Simulation summary

Within r²SCAN with semicore states, an O atom (bonded to 3 In and 1 Ga at 1.96 to 2.37 Å) in amorphous In-Ga-Zn oxide (In:Ga:Zn = 2:3:1) (defect-free, quenched sample 3) (remark: such values missed their lab check; a learned potential made the glass) is found to have a C_Q(¹⁷O) of 2.53 MHz.